Computed values

DFT-r2SCAN predicts that LaRuPbSi (space group P21/m) (+2% uniaxial strain along [010]) has a lattice parameter a of 4.530 Å, a cell length b of 4.504 Å, a unit-cell edge length c of 9.073 Å, a ρ$_{calc}$ of 8.713 g/cm³, an avg. NN distance r$_{NN}$ of 2.631 Å and a shortest center-to-vertex distance in the Si coordination polyhedron of 2.368 Å.
DFT-r2SCAN gives NiCuAl2 (space group P4/mmm) (-1% biaxial strain in the (001) plane) a lattice parameter a of 2.873 Å, a unit-cell edge length c of 5.901 Å, a ρ$_{calc}$ of 6.006 g/cm³, an avg. NN distance r$_{NN}$ of 2.492 Å, a shortest center-to-vertex distance in the Al coordination polyhedron of 2.473 Å and a maximum first-shell bond length around aluminum of 3.082 Å.